Computed values

tetragonal KB(OH)₄ (I4₁/a)
functional: G0W0@r2SCAN, before the exciton
calculated QP gap Eg (G₀W₀, no e–h interaction): 9.10 eV

orthorhombic (NH₄)₂(Br₃)Br (P222₁)
functional: G0W0@r2SCAN, before the exciton
calculated QP gap Eg (G₀W₀, no e–h interaction): 4.41 eV

monoclinic CaGe(PO₄)₂ (C2/c)
functional: G0W0@r2SCAN, before the exciton
calculated QP gap Eg (G₀W₀, no e–h interaction): 7.94 eV

tetragonal CsNaBr₂ (P4/mmm)
functional: G0W0@r2SCAN, before the exciton
calculated QP gap Eg (G₀W₀, no e–h interaction): 6.31 eV

Li4ZrTiO6 (C2)
functional: G0W0@r2SCAN, before the exciton
calculated QP gap Eg (G₀W₀, no e–h interaction): 5.76 eV

LiLa2VO6 (R-3)
functional: G0W0@r2SCAN, before the exciton
calculated QP gap Eg (G₀W₀, no e–h interaction): 3.28 eV

tetragonal CsIO₄ (caesium metaperiodate) (I4₁/a)
functional: G0W0@r2SCAN, before the exciton
calculated QP gap Eg (G₀W₀, no e–h interaction): 6.27 eV

rhombohedral BaHgO₂ (R3̄m)
functional: G0W0@r2SCAN, before the exciton
calculated QP gap Eg (G₀W₀, no e–h interaction): 4.61 eV